First-principles data

the elementary step SiHBr₃* → SiHBr₂* + Br* on the Si-terminated (210) surface of HfSi (cell with b < c < a) was studied in RPBE//rev-vdW-DF2 (remark: not checked against measurements), where its reaction energy (each species adsorbed separately) equals -0.98 eV.

the loss of one H atom from adsorbed HCHO to the Ru(0001) surface, leaving HCO* and H*, at a CH₂CHCHCH₂ precoverage of 2.0 per nm² (1.02 nm² cell) was studied in RPBE//rev-vdW-DF2 (remark: not checked against measurements; an adsorbed state may be short-lived), where its reaction energy (each species adsorbed separately) equals -0.39 eV.

Within RPBE//rev-vdW-DF2, the reaction CH3CCH* → CH2CCH* + H* on Al-terminated NiAl(100) (remark: not checked against measurements) is found to have a reaction energy (each species adsorbed separately) of -0.11 eV.

the decomposition step of surface-bound cyclic C(CH₂)CHCHCHCH to cyclic C(CH)CHCHCHCH plus adsorbed H on Rh(100) was studied in r²SCAN+rVV10//rev-vdW-DF2 (remark: not checked against measurements), where its reaction energy (each species adsorbed separately) equals 0.23 eV.

Within rev-vdW-DF2, CHCHCHC(ads) → CHCHC(ads) + CH(ads) on Mo/Si-terminated t-MoSi₂(110) (remark: not checked against measurements) is found to have a reaction energy (each species adsorbed separately) of -0.82 eV.

Within HSE06-D3(BJ)//r²SCAN+rVV10, the ligand transfer O* + TiF4 → O-TiF3* + F*, which hands F to a top Zr atom (originally bonded to 6 O) on bare monoclinic ZrO2(-111) (1.33 nm² cell) (remark: not checked against measurements; the ligand ends on another atom) is found to have a reaction energy (from the separated reactants to the product, at the best site found) of -3.13 eV.

Within optB88-vdW//rev-vdW-DF2, the surface reaction Al(CH₃)₂ClF_ads → Al(CH₃)ClF_ads + CH₃_ads at the Al/Ru-terminated (110) surface of RuAl (remark: this method puts whole depositions too far uphill; an adsorbate has partly split) is found to have a reaction energy (each species adsorbed separately) of -0.62 eV.

Within RPBE//rev-vdW-DF2, the reaction Hf(CH3)(NH2)Cp2* + H* → Hf(NH2)Cp2* + CH4* on Hf/N-terminated HfN(100) (remark: this method puts whole depositions too far uphill) is found to have a reaction energy (each species adsorbed separately) of -0.07 eV.